| formula | space group | system | functional | result | measured |
|---|---|---|---|---|---|
| cubic lithium rhodium silicide LiRh2Si | Fm-3m, #225 | - | SCAN | atomic volume 12 Å³/atom | - |
| cubic krypton (Kr) | Pm-3n, #223 | - | SevenNet-l3i5+D3(BJ) (machine-learned potential) | atomic volume 52 Å³/atom | - |
| monoclinic Ba4 N1 P1 | P2/m, #10 | - | PBEsol | N(E) within ~0.2 eV of EF 0.700 states/eV per atom; arithmetic mean of the Voigt and Reuss shear moduli 5.33 GPa; aggregate Young's modulus Y (VRH) 14.36 GPa; free-carrier plasma energy averaged over all directions 1.726 eV; mean ρ0 × λ over crystal directions 44.97 10⁻¹⁶ Ω m²; Poisson's ratio (Voigt–Reuss–Hill average) 0.347 | - |
| tetragonal Pt-Ag-Cu compound Pt2AgCu5 | P4/mmm, #123 | - | r2SCAN | atomic volume 13 Å³/atom | - |
| hexagonal Cu-Sc-Sn compound CuScSn | P63mc, #186 | using the CuTiSn cell parameters | r2SCAN | lowest q = 0 optical phonon frequency ν_opt (minus sign if imaginary) 112.4 cm-1 | - |
| rhombohedral Cd1 O6 Si1 Y2 | R-3, #148 | - | AM05 | formation energy from the elements -2.8 eV/atom | - |
| chalcopyrite AgGaS2 | I-42d | - | r²SCAN0+SOC | theoretical direct gap Eg,dir 3.227 eV | band gap 2.62 eV (298 K) |
| orthorhombic vanadium monoboride (VB) | Pnma, #62 | - | r2SCAN | lowest q = 0 optical phonon frequency ν_opt (minus sign if imaginary) 272.1 cm-1 | - |